First-principles data

According to DFT-PBEsol, RbLiZnS2 [I-4m2] has an energy of formation of -1.2 eV per atom.